Calculated properties

RPA@PBEsol run on TiMo3 [Fm-3m] (remark: doubtful: it includes the strain energy of another functional's geometry) finished: ΔE_mix vs. Im-3m Mo and Im-3m Ti = -120.3 meV atom⁻¹